formula & space group & case & theory & result \\
\hline
cubic SrS & Fm$\bar{3}$m, #225 & on the lattice of SrSe & r²SCAN & mean distance to the closest neighbouring atom 3.140 Å; S-site bond length averaged over the 6 nearest neighbours 3.140 Å \\
tetragonal Cu$_{3}$Ba$_{2}$LuO$_{6}$ & P4/mmm, #123 & +2% biaxial strain in the (110) plane, other dimensions held & r²SCAN & mean distance to the closest neighbouring atom 2.079 Å; distance from copper to the closest atom in its first coordination shell 1.802 Å; distance from copper to the furthest atom in its first coordination sphere 1.936 Å \\
triclinic ScAgSTe & P1, #1 & on the lattice of AgInSTe & GGA-PBE & mean distance to the closest neighbouring atom 2.591 Å; Sc-site bond length averaged over the 4 nearest neighbours 2.649 Å \\
hexagonal CuSc$_{2}$GeN$_{4}$ & P$\bar{6}$m2, #187 & on the lattice of Sc2CuSiN4 & GGA-PBEsol & mean distance to the closest neighbouring atom 1.976 Å; Ge-site bond length averaged over the 5 nearest neighbours 1.966 Å \\
tetragonal ZrCuCsN$_{2}$ & P$\bar{4}$m2, #115 & on the lattice of CsCuTiN2 & GGA-PBEsol & mean distance to the closest neighbouring atom 2.249 Å; Zr-site bond length averaged over the 4 nearest neighbours 2.080 Å \\
pyrochlore Ti$_{2}$La$_{2}$O$_{7}$ & Fd$\bar{3}$m, #227 & +2% biaxial strain in the (001) plane, other dimensions held & GGA-PBEsol & mean distance to the closest neighbouring atom 2.078 Å; distance from titanium to the closest atom in its first coordination shell 2.000 Å; distance from titanium to the furthest atom in its first coordination sphere 2.017 Å \\
K2AuSbCl6 & Fm-3m & on the lattice of K2AgSbCl6 & r²SCAN & mean distance to the closest neighbouring atom 2.857 Å; Au-site bond length averaged over the 6 nearest neighbours 2.652 Å \\
Sn$_{3}$SSe$_{5}$ & - & sheet & GGA-PBE & mean distance to the closest neighbouring atom 2.693 Å; geometric thickness (center to center of the outermost atoms) 3.233 Å; lattice parameter along the a axis 3.835 Å; unit-cell edge length b 19.91 Å; Sn-site bond length averaged over the 6 nearest neighbours 2.717 Å \\